At the LDA level, orthorhombic Co₂Ta₃V (space group Fmm2, orthorhombic) (uniaxial strain ε = +1.5% along [001]) shows a density of states N(E) averaged over approximately E_F ± 0.2 eV of 0.933 states/eV per atom.
According to WC, tetragonal Cu₂WZn (space group P4/mmm, tetragonal) (remark: doubtful) has a ⟨v_F⟩ of 6.326 10⁵ m/s.
At the CHGNet 0.3.0 (machine-learned potential) level, CdCoOS (space group P4/nmm) shows a bulk modulus B of 43 GPa.
According to rVV10, triclinic C₁₈H₁₅ClF₃NO (space group P1, triclinic) (remark: doubtful: the cell isn't fully relaxed; without LO-TO splitting) has a maximum zone-center phonon frequency (no LO-TO splitting) of 3303 1/cm.
At the PET-MAD-S 1.6 (machine-learned potential) level, NiAs-type PtSn (space group P63/mmc) (+2.4% shear strain between [11-20] and [1-100]) shows an E_strained − E_unstrained of 0.947 meV atom⁻¹ and a shear stress component of 0.667 GPa.
According to GGA-PBEsol, monoclinic Ba₂O₈Ta₃ (space group C2/m, monoclinic) has a calculated band gap of 0.00 eV.
At the GW (G0W0@r2SCAN) level, monoclinic Ga₂In₂Se₃Te₃ (space group Cm, monoclinic) shows a calculated band gap of 1.16 eV.
According to MACE-MPA-0 (machine-learned potential), trigonal C₆CrGe₃Ta₂ (space group P3m1, trigonal) has a c44 of 48.43 GPa, a ν_H of 0.321, an isotropic aggregate V_P of 5.652 km s⁻¹, an aggregate shear-wave velocity V_S of 2.900 km s⁻¹ and a Debye temperature (elastic) of 415.3 K.
At the vdW-DF2 level, ZrSn3S7Te (space group P3m1) (-0.8% uniaxial strain along [1-100]) shows a calculated band gap of 0.00 eV.
According to rev-vdW-DF2, hexagonal Se₄Te₂TiV₂ (space group P6̄m2, hexagonal) has an E_form of -0.62 eV per atom.
According to TASK, monoclinic H₂LaO₄Yb (space group Pm, monoclinic) (ε_biax = -2.4% in the (100) plane) (remark: 4f levels left out) has a median of the optical transition energies of 11.97 eV.
At the HSE level, BaSeCl (space group C2/m) shows an effective mass of electrons of 0.98 m0.
At the r²SCAN level, rhombohedral BaGe₂O₆Zn (space group R3̄, rhombohedral) shows an E_form of -2.07 eV per atom.
According to GGA-PBEsol, γ-F₆Na₂U has a magnetic moment per atom of 0.22 Bohr magnetons per atom.
According to HISS, cubic Ni₂Np (space group Fd3̄m, cubic) has a density of states N(E) averaged over approximately E_F ± 0.2 eV of 0.177 states/eV per atom, a degree of spin polarisation around E_F of -16.30 % and a largest local spin magnetic moment μ_spin of 3.761 μB.
According to GGA-PBEsol, SrAg4Sb4 (space group I4/m) has an E_form of -0.05 eV per atom.